Computed values

- PbAlF7 (space group Imma): DFT (r2SCAN) mass that the first step gives off as F2 5.2 %